Q: What does r²SCAN give for BeHfSe in R$\bar{3}$m, rhombohedral (spin-restricted)?
A: The density is 7.62 g/cm³, the cohesive energy is 4.99 eV/atom and the states at Fermi level is 0.62 per eV per atom.

Q: What does r²SCAN give for Ce$_{3}$O$_{5}$F$_{2}$ in R$\bar{3}$m, rhombohedral (spin-restricted)?
A: The density is 6.93 g/cm³ and the cohesive energy is 6.55 eV/atom.

Q: What does r2SCAN+rVV10 give for ε-Bi$_{2}$O$_{3}$?
A: The density is 8.94 g/cm³, the energy above competing phases is 14 meV/atom and the cohesive energy is 4.06 eV/atom.
In the lab, Bi2O3 (P21/c) shows a cohesive energy of 3.61 eV per atom (heats of formation). In the lab, Bi2O3 (α, P21/c) shows a density of 9.2 g/cm³ (directly measured density).

Task: estimate the r2SCAN+U+rVV10 result for WCl3 in Immm.
Answer: density 5.09 g/cm³